First-principles data

formula	space group	system	functional	remark	binding energy Eb of the defect pair (negative for attraction) [eV]
Sr3Sn12P2Se13	P1	close pair	DFT-r2SCAN	doubtful: the reference from which the result counts may be unsound	-0.209
InAlGa₆Sb₈	#6	middle pair	DFT (LDA)	doubtful: it includes the strain energy of another functional's geometry	0.007
Li₃Tl₁₂S₂F₁₃	#1	well-separated dopants	DFT-PBEsol	doubtful: the cells may differ in a second way, such as a distortion that only some of them made, so their differences needn't come from the stated change	-2.718
Na₆Ca₃Ge₃Se₂Br₁₆	#1	middle pair	PET-OMat-S (machine-learned potential)	-	-0.950